Computed values

| Compound | Space group | Method | Modulus of elasticity in shear [GPa] | Modulus of elasticity [GPa] |
|---|---|---|---|---|
| W2MoS6 | P3m1 | r2SCAN+rVV10 | 41 | 100 |
| A15 GaNb$_{3}$ | - | DFT-PBEsol | 44 | 121 |
| IrPTe | P2$_{1}$3, no. 198 | DFT-r2SCAN | 114 | 278 |
| BiCo$_{2}$Y$_{5}$ | I4/mcm, no. 140 | DFT-PBEsol | 15 | 43 |
| Sn$_{2}$Zn$_{4}$SeS$_{3}$Cl$_{8}$ | P2/c, no. 13 | r2SCAN+rVV10 | 12 | 31 |
| NbTaGdNaO$_{7}$ | Imma, no. 74 | DFT-r2SCAN | 102 | 251 |
| MoNaO$_{3}$ | P$\bar{1}$, no. 2 | DFT-r2SCAN | 35 | 91 |
| PtBeS$_{2}$ | P4$_{2}$/mmc, no. 131 | DFT-PBEsol | 40 | 108 |